Computed values

ordered Ga0.5Al0.5Sb in I-42d, carriers: electrons
functional: PBEsol, with HSE06's band energies
electron mobility along [001] (tetragonal) or [0001] (trigonal or hexagonal): 1200 cm² V⁻¹ s⁻¹
electron weighted mobility μw (mobility × DOS mass^(3/2)): 700 cm² V⁻¹ s⁻¹
electron momentum scattering time: 150 fs
absolute value of the Seebeck coefficient S at n = 10¹⁸ cm⁻³ (n-type, same model): 380 uV/K
electron density-of-states effective mass (HSE06): 0.63 m0